At the WC level, TiGe2O6 in C2 (remark: doubtful: it includes the strain energy of another functional's geometry) shows an E_f of -2.07 eV atom⁻¹.
According to DFT (r2SCAN), the (001) surface of rock-salt MgSe in Fm-3m (10.9 Å film) has a CBM depth below vacuum of 2.97 eV.
At the DFT-LDA level, the (110) surface of V2CB in P4/mmm (4.2 Å film) (remark: doubtful: it includes the strain energy of another functional's geometry) shows a surface formation energy of 2.25 J m⁻².
Experimentally, the (110) surface of InAs (F-43m) has a surface energy of 0.43 J/m² (single crystal, (110) face, indentation). According to DFT (PBEsol), a zinc-blende indium(III) arsenide(110) slab in F-43m, #216 (4.3 Å thick) has a surface formation energy of 0.46 J m⁻².
At the SevenNet-l3i5 (machine-learned potential) level, trigonal Cu2GaAlO4 in P-3m1, #164 shows a V/N of 10.8 Å3/atom.
According to DFT-LDA, a rhombohedral rhodium sesquioxide(0001) slab in R-3c, #167 (9.2 Å thick) (remark: doubtful: it includes the strain energy of another functional's geometry) has a surface formation energy of 1.83 J m⁻².
According to MEAM (force field), a tetragonal Pd2Ni3(110) slab in I4/mmm, #139 (7.6 Å thick) has a surface formation energy of 1.78 J m⁻².
According to SevenNet-l3i5 (machine-learned potential), the (110) surface of NiFe in P4/mmm (3.4 Å film) has a surface formation energy of 1.57 J m⁻².
At the DFT (PBE) level, a (11-20) film of InGaNAs (about 7 Å thick (on the ordered crystal's own axes)) shows a CBM depth below vacuum of 4.38 eV.
At the optB88-vdW level, an orthorhombic Y4InN5(010) slab in Immm, #71 (7.3 Å thick) (remark: doubtful: it includes the strain energy of another functional's geometry) shows a surface formation energy of 1.18 J m⁻².
According to DFT (PBE), the Ga_Si defect in rhombohedral AlTaCSi in R3m, #160 (1 out of 7) has a mean density of states in a window of roughly ±0.4 eV centred on E_F of 0.280 states/eV per atom.
According to DFT (PBEsol), a monoclinic InGaN2(010) slab in Cm, #8 (8.4 Å thick) has a CBM depth below vacuum of 4.75 eV.
According to DFT (PBE), PdPtTe2 in R3m has a V/N of 23.7 Å3/atom.
At the DFT (PBE) level, orthorhombic IrNiCu2Al4 in Cmmm, #65 shows a mean density of states in a window of roughly ±0.4 eV centred on E_F of 0.337 states/eV per atom.
At the DFT (PBE) level, Al6InGeP6As2 in P1 (close pair) shows a theoretical maximum bandgap in the neighbourhood of the Fermi energy of 0.976 eV and a theoretical highest occupied to lowest unoccupied eigenvalue gap of 0.000 eV.
According to GFN1-xTB (tight binding), orthorhombic In3Al2P5 in Imm2, #44 has a Debye temperature from elastic constants of 323.7 K.
According to DFT-LDA, orthorhombic CoNiB2 in Amm2, #38 (remark: doubtful: the average over energy may be far from the value at the Fermi level itself, and can even change the other way) has a mean density of states in a window of roughly ±0.4 eV centred on E_F of 0.474 states/eV per atom.
At the DFT (PBEsol) level, a neutral S vacancy (next to 4 Hg) in Hg2Zn3S2Te3 in Cm (30-atom cell, from the pure elements) (remark: doubtful) shows an E_f of 1.02 eV.
According to DFT (r2SCAN), the neutral Vac_P defect (site 2 of 3) in orthorhombic B3Al3P5As in Pmm2, #25 (pure-element reservoirs, 24-atom supercell) (remark: doubtful: it includes the strain energy of another functional's geometry) has an E_f of 3.31 eV.
At the PET-OMat-S (machine-learned potential) level, the (100) surface of CoGa3 in P42/mnm (6.3 Å film) shows a surface formation energy of 1.37 J m⁻².
According to PBEsol+U, a tetragonal hafnium titanate(100) slab in I-4m2, #119 (7.8 Å thick) has a CBM depth below vacuum of 3.51 eV.
At the DFT-LDA level, the Mg_Sn defect in rhombohedral Si2GeSn in R3m, #160 (1 out of 7) shows a mean density of states in a window of roughly ±0.4 eV centred on E_F of 0.164 states/eV per atom.
At the DFT (r2SCAN) level, an epsilon-Ag3Sn(100) slab (4.8 Å thick) shows an electron work function of 4.34 eV.
At the DFT-LDA level, rhombohedral CrFeBr6 in R3, #146 (remark: not the ground state) shows a magnetization M of 0.99 μB per atom.